According to ωB97X-D3(BJ), gaseous TiCl3(hfac)⁻ (doublet, anion of: trichloro(hexafluoroacetylacetonato)titanium) has a maximum Hirshfeld net spin (α − β) at any one chlorine centre of 0.04 and a Hirshfeld spin population on the hfac ligand of 0.04.
According to ωB97X-D3(BJ), gaseous WCl5(thf) (name: pentachloro(tetrahydrofuran)tungsten) has a maximum Hirshfeld net spin (α − β) at any one chlorine centre of 0.08 and a Hirshfeld spin population on the tetrahydrofuran ligand of 0.02.